First-principles data

1. La4Y2Sb3P in Amm2: vdW-DF-cx (remark: doubtful: it includes the strain energy of another functional's geometry) alloy formation enthalpy from the P4/mbm parent compounds La₂YSb₂ and La₂YP₂ 20.15 meV/atom